First-principles data

Calculations on Ni3Pt6WMo2 in Cmmm with rev-vdW-DF2 (remark: doubtful: it includes the strain energy of another functional's geometry) yield a formation energy per atom of -0.2 eV per atom. With DFT-HSE06, we obtain for a neutral vacancy on the fluorine sublattice (site 4 of 4) in GaF3 in Cmcm (24-atom simulation cell) an average outward displacement of the defect's nearest neighbors of -0.004 Å and a greatest distance moved by any host atom of 0.223 Å. With r2SCAN+rVV10, we obtain for PtPdSi2 in P21/m a mean density of states in a window of roughly ±0.2 eV centred on E_F of 0.229 states/eV per atom. With rVV10, we obtain for a neutral vacancy on the platinum sublattice (site 2 of 4) in Pt4VSSe9 in P3m1 (45-atom simulation cell) a mean density of states in a window of roughly ±0.4 eV centred on E_F of 0.489 states/eV per atom, a spin polarisation in the vicinity of the Fermi level of 31.01 %, a net spin magnetic moment per cell of 4.665 μ_B and a highest spin moment of any atom of 1.570 μ_B. With r2SCAN+D3(BJ)-ATM, we obtain for the (101) facet of BiSc2O2 in I4/mmm (film 3.5 angstroms in thickness) a mean density of states in a window of roughly ±0.2 eV centred on E_F of 0.293 states/eV per atom. Calculations on a 2D form of ZrSeTe in Cm (2 ML) with r2SCAN+D3(BJ) yield a work function Φ of 5.1 eV. With DFT-r2SCAN, we obtain for double perovskite NiMnBi2O6 in P2_1/c a highest spin moment of any atom of 2.750 μ_B. Calculations on the (100) facet of Zn9Mg2Ca in C2/m (film 8.5 angstroms in thickness) with DFT-PBEsol yield a theoretical E_gap of 0.0 eV. With DFT-HSE06, we obtain for the (110) facet of RhIrGe4 in I4_1/amd (film 4.2 angstroms in thickness) (remark: doubtful: it includes the strain energy of another functional's geometry) an E_surf of 1.0 J m-2. With PET-OMat-S (machine-learned potential), we obtain for the (11-20) facet of SnGa2Au2Sr in P-3m1 (film 6.8 angstroms in thickness) an E_surf of 0.5 J m-2. Calculations on a neutral Cs vacancy in Cs2UBr6 in Fm-3m (36-atom cell) with PBEsol+U yield a net spin magnetic moment per cell of 7 μ_B. Calculations on ordered Mg0.5Hg0.5Te in Pmn2_1 with DFT-r2SCAN yield an electron effective mass m* of 0.11 m₀. Calculations on TaPtNiCu in I-4m2 with SevenNet-0 (machine-learned potential) (remark: without LO-TO splitting) yield an ω_max(Γ) of 204 1/cm. Calculations on a 2D form of TiP2O6F2 in P-3m1 (1L) with r2SCAN+D3(BJ) yield an electron effective mass m* of 1.04 m₀. With v2-sregTM, we obtain for β-SeO2 in Pmc2_1 a theoretical largest eigenvalue gap in the neighborhood of the Fermi level of 3.898 eV and a theoretical HOMO-LUMO gap of 3.898 eV. With HISS, we obtain for Ta2Co3Au2 in R-3m a theoretical E_gap of 0.0 eV. With optB88-vdW, we obtain for a neutral native sulfur interstitial in Pt3S2Se2Te2 in Cm (36-atom supercell, referenced to the pure elements) (remark: doubtful: it includes the strain energy of another functional's geometry) a defect formation enthalpy ΔH_f of 2.0 eV. With DFT-HSE06, we obtain for selenium-site antimony (next to 6 Pb) in Sn2Pb3S3Se2 in Cm (substitution level 1/6) (remark: doubtful: it includes the strain energy of another functional's geometry) a substitution energy E_sub of 1.9 eV. With DFT-PBEsol, we obtain for Mg substituting for Pt in Ti3Pt in Pm-3n (1 in 8) a mean density of states in a window of roughly ±0.4 eV centred on E_F of 1.221 states/eV per atom. With DFT-HSE06, we obtain for the (100) facet of Cu2RuY8 in C2/m (film 8.1 angstroms in thickness) a work function Φ of 3.1 eV. With DFT-HSE06, we obtain for a neutral tellurium antisite on the mercury site (site 2 of 4) in ZnHg4Cd3Te8 in Pm (32-atom supercell, referenced to the pure elements) (remark: doubtful: it includes the strain energy of another functional's geometry) a defect formation enthalpy ΔH_f of 2.0 eV. Calculations on a thin film exposing the (010) face of Cu2Ag2TeO6 (roughly 9 angstroms thick, using the ordered phase's crystallographic axes, outermost copper atoms replaced by zinc) with DFT-r2SCAN yield a highest spin moment of any atom of 0.620 μ_B. Calculations on the (100) facet of FeCoScGe2 in I-4m2 (film 3.9 angstroms in thickness) with DFT-HSE06 yield a total magnetic moment per atom of 0.8 Bohr magnetons per atom. With DFT-HSE06, we obtain for the (10-11) facet of HfMgO3 in R-3 (film 17.5 angstroms in thickness) a theoretical E_gap of 5.3 eV. Calculations on TaCuAgLiTe4 in P222 with evGW@r2SCAN yield a theoretical E_gap of 2.1 eV. Calculations on a neutral silicon antisite on the nickel site in NiRh4Si2 in R-3m (28-atom simulation cell) with r2SCAN+rVV10 yield a mean density of states in a window of roughly ±0.4 eV centred on E_F of 0.568 states/eV per atom. Calculations on Cd2Mg2Te3S in Cm with DFT-HSE06 yield a theoretical E_gap of 1.9 eV. Calculations on NiLaO3 in Imma with DFT-r2SCAN yield a mean density of states in a window of roughly ±0.4 eV centred on E_F of 0.118 states/eV per atom, a spin polarisation in the vicinity of the Fermi level of 92.73 % and a highest spin moment of any atom of 1.008 μ_B. Calculations on the (110) facet of NaFr2AsBr6 in Fm-3m (film 7.8 angstroms in thickness) with GAM (remark: doubtful: it includes the strain energy of another functional's geometry) yield an E_surf of 0.1 J m-2. With r2SCAN+SOC, we obtain for a neutral bismuth antisite on the silver site in BiAg2SrF8 in P-1 (36-atom supercell, referenced to the pure elements) (remark: doubtful: it includes the strain energy of another functional's geometry) a defect formation enthalpy ΔH_f of -4.5 eV. With WC, we obtain for the (110) facet of AlPtRhMn in F-43m (film 4.3 angstroms in thickness) a mean density of states in a window of roughly ±0.2 eV centred on E_F of 0.444 states/eV per atom, a spin polarisation in the vicinity of the Fermi level of 16.36 % and a highest spin moment of any atom of 3.777 μ_B. With HISS, we obtain for CrRb3H6 in Fm-3m a theoretical E_gap of 5.2 eV.